Simulation summary

triclinic SrLaTiTaO₄N₂ [P1, triclinic] was studied in DFT-r2SCAN, where its volume equals 12.7 A^3/atom. rhombohedral silicon dicarbide [R3̄m, rhombohedral] (temperature: 900, bands: hse06, carriers: holes, doping: 19) was studied in strained cells' stresses (r2SCAN), where its longitudinal modulus C_L as entered in AMSET equals 104 GPa. Within DFT-r2SCAN, monoclinic silver bismuth sulfide [C2/c, monoclinic] is found to have a B_0 of 29 GPa. Within Eliashberg theory (on r2SCAN's linear response, with PBEsol's spin-orbit correction), rhombohedral Sc₂BiSe [R3̄m, rhombohedral] is found to have a r2SCAN electronic specific heat coefficient γ, including any spin-orbit correction of 7.57 mJ/(mol K²), an anisotropic Eliashberg T_c (r2SCAN, with any spin-orbit correction) of 0.8 K, a dimensionless e-ph coupling constant of 0.46, a r2SCAN superconducting transition temperature from isotropic Eliashberg theory including any spin-orbit correction of 0.8 K, a clean-limit λ_L (r2SCAN, SOC-corrected where applicable) of 67 nm and a clean-limit coherence length (r2SCAN, with any SOC correction) of 570 nm.